DFT results

DFT (PBEsol) predicts that a neutral missing Al atom (VAl) (site 1 of 2) in Al$_3$InN$_4$ [Amm2] (32-atom supercell) has a total spin moment m$_s$ of the cell of 1 μ_B and a largest on-site spin moment of 0.441 μ_B.

r2SCAN meta-GGA predicts that Te substituting for Cl (TeCl) (site 1 of 3) in Cl$_5$Cs$_2$ISn$_2$ [Amm2] (sublattice concentration 1/20) (remark: doubtful) has a computed maximum bandgap in the neighbourhood of the Fermi energy of 0.770 eV.

DFT-LDA predicts that I substituting for Te (site 2 of 2) in Sc4GeTe3 [Cmmm] (1 in 12) (remark: doubtful: it includes the strain energy of another functional's geometry) has a substitution energy E$_{sub}$ of 0.69 eV.

HSE06+D3 gives an isolated sheet of Cl$_2$Ti [C2/m] (2 monolayers) an E$_{vac}$ − E$_{CBM}$ of 4.19 eV.